Simulation summary

A two-dimensional structure of Cr2GeSnTe6 was studied in PBE+U (remark: doubtful), where its VBM depth below vacuum equals 4.57 eV.

A neutral V_Si center in a sheet of C2Pb3Si (periodic cell with 24 atoms) was studied in RPBE, where its D(E) averaged from about 0.4 eV below to about 0.4 eV above EF equals 0.395 states/eV per atom.

Within HSEsol, a sheet of Sb4SeTe5 (P2/m) (2 layers) is found to have a theoretical energy band gap of 0.68 eV.

Within PBEsol, a neutral Si vacancy (site 2 of 2) in GeSi3O8 (C2) (24-atom cell) is found to have a net spin magnetisation per cell of 4 Bohr magnetons and a largest local magnetic moment (spin contribution) of 0.768 Bohr magnetons.

Within PBEsol, a neutral H_i center in cubic F6MnZr (supercell size: 32 atoms, reference: pure elements) is found to have a formation energy E_f of 2.31 eV.

A neutral Si vacancy (site 3 of 4) in GeSi4C5 (R3m) (40-atom cell, from the pure elements) was studied in PBE+D3(BJ) (remark: doubtful: it includes the strain energy of another functional's geometry), where its formation energy E_f equals 7.19 eV.

BaO6SnSrZr (I-4, No. 82) was studied in SCAN, where its mean atomic volume equals 14.0 Å³ per atom.

GeI2LaY (P2/m, No. 10) was studied in PET-OMAD-S+D3(BJ) (machine-learned potential), where its mean atomic volume equals 31.5 Å³ per atom.

A neutral O vacancy (next to 3 Al and 1 Mg) in MgZnAl4O8 (F-43m) (28-atom cell, from the pure elements) was studied in PBEsol (remark: doubtful), where its formation energy E_f equals 6.79 eV.

a (11-20)-oriented 211 MAX phase AlCTi2 surface (7.6 Å thick film) was studied in optB88-vdW, where its E_vac − EF equals 3.03 eV.

Within PBEsol+D3(BJ), a neutral V_As center (site 5 of 7) in As7B4Ga3 (Cm, No. 8) (periodic cell with 42 atoms) (remark: doubtful: the moment doesn't fit the electron count, so bands are partly filled on this k-mesh) is found to have a theoretical energy gap between occupied and unoccupied states of 0.000 eV.

SnGeSi3 (R3m) was studied in PBEsol, where its lattice parameter a equals 4.029 Å and its c-axis lattice parameter equals 49.50 Å.